crystal & space group & method & vib. free energy (50 K) [meV per atom] & vib. free energy (100 K) [meV per atom] & vib. free energy (200 K) [meV per atom] & vib. free energy (298 K) [meV per atom] & vib. free energy (600 K) [meV per atom] & vib. free energy (1000 K) [meV per atom] \\
\hline
ScRhSi$_2$ & Pnma & r2SCAN & 46 & 45 & 34 & 14 & -89 & -283 \\
Ca$_6$N$_2$Se$_3$ & R$\bar{3}$c & r2SCAN & 39 & 36 & 19 & -7 & -128 & -348 \\
ZnMnAl4Se8 & C2 & r2SCAN & 36 & 32 & 13 & -16 & -146 & -378 \\
Pu2(CN2)3 & C2/m & r2SCAN & 102 & 100 & 90 & 72 & -13 & -176 \\
BaSrLaBiO$_6$ & Pc & r2SCAN & 48 & 46 & 31 & 8 & -103 & -307 \\
InAlO$_3$ & P6$_3$/mmc & r2SCAN & 76 & 75 & 68 & 56 & -17 & -169 \\
L12 MnZn3 & Pm-3m & r2SCAN & 28 & 25 & 6 & -24 & -160 & -400 \\
Li$_2$WO$_4$-I & - & r2SCAN & 75 & 73 & 64 & 47 & -37 & -203 \\
LaSn & Cmcm & r2SCAN & 17 & 10 & -19 & -60 & -231 & -517 \\
LiSbO3 & Pnna & r2SCAN & 74 & 73 & 66 & 53 & -23 & -178 \\
YSi$_3$ & I4/mmm & r2SCAN & 41 & 38 & 25 & 1 & -112 & -321 \\
NdCrOS$_2$ & C2/m & r2SCAN & 49 & 47 & 35 & 14 & -89 & -283 \\
LiY$_2$Ti$_2$O$_5$S$_2$ & Immm & r2SCAN & 58 & 57 & 47 & 30 & -61 & -239 \\
TbB$_3$O$_6$ & Pbcn & r2SCAN & 113 & 112 & 106 & 96 & 35 & -94 \\
Mn$_2$HfTe$_4$ & C2/m & r²SCAN+rVV10 & 19 & 13 & -15 & -55 & -220 & -499 \\
MnIn$_2$Zr$_2$S$_6$ & C2/m & r2SCAN & 29 & 24 & 1 & -32 & -178 & -430 \\
Nb$_{14}$S$_5$ & Pnma & r2SCAN & 39 & 37 & 23 & -1 & -116 & -327 \\
SrMgSi & Pnma & r2SCAN & 33 & 29 & 12 & -16 & -145 & -375 \\
CoAs$_2$O$_6$ & P$\bar{3}$1m & r²SCAN+U & 82 & 82 & 76 & 64 & -4 & -149 \\
GaP & - & r2SCAN & 46 & 44 & 31 & 9 & -98 & -299 \\
NaHF$_2$ & Pnnm & r2SCAN & 95 & 93 & 81 & 63 & -26 & -194 \\
Rh$_2$Te$_2$IBr & Cm & r²SCAN+rVV10 & 25 & 20 & -3 & -38 & -187 & -445 \\
BaCuCrTe3 & P21/m & r²SCAN+rVV10 & 21 & 14 & -13 & -51 & -213 & -488 \\
SrBi3 & Pm-3m & r²SCAN+rVV10 & 8 & -4 & -46 & -100 & -311 & -650 \\
B1 CeN & - & r2SCAN & 39 & 37 & 23 & -2 & -118 & -330 \\
BaCaAuBi & F$\bar{4}$3m & r²SCAN+rVV10 & 11 & 0.0 & -39 & -90 & -290 & -616 \\
Ag$_2$HgSnS$_4$ & I$\bar{4}$2m & r²SCAN+rVV10 & 28 & 20 & -6 & -44 & -201 & -468 \\
Hf$_2$ZrNi$_4$As$_4$ & Pm & r2SCAN & 32 & 28 & 11 & -18 & -148 & -380 \\
MgTi$_2$O$_4$ & Imma & r²SCAN+U & 69 & 68 & 62 & 49 & -28 & -185 \\
La$_6$NiGe$_2$S$_{14}$ & P3 & r2SCAN & 35 & 32 & 14 & -14 & -141 & -369 \\
AgAlGe2O6 & C2/c & r2SCAN & 74 & 71 & 60 & 41 & -50 & -225 \\
Sr4SbAsO & I4mm & r²SCAN+rVV10 & 25 & 20 & -5 & -40 & -193 & -455 \\